Simulation summary

r2SCAN predicts that O_i near the a-Al2O3/a-In3GaZn2O8 interface (depth 7.3 Å in a-In3GaZn2O8 from interface 2, q = +2: 1 In, 1 O and 1 Zn neighbours, q = -2: 2 In and 2 Zn neighbours) (remark: one site in one model; shallow levels aren't counted) has a most stable defect charge state with the Fermi energy at the amorphous In3GaZn2O8 valence-band edge of 1 e and a stable charge state with the Fermi level at the conduction band minimum of a-In3GaZn2O8 of -2 e.

TASK gives Si on Hf's site near the interface of amorphous HfO2 on amorphous In3GaZn2O8 (0.2 Å into the amorphous In3GaZn2O8 from interface 1, at a site bonded to 6 O) (remark: one site in one model; shallow levels aren't counted; includes a wider rearrangement of the stack) a most stable defect charge state with the Fermi energy at the amorphous In3GaZn2O8 valence-band edge of 2 e and a stable charge state with the Fermi level at the conduction band minimum of a-In3GaZn2O8 of 0.00 e.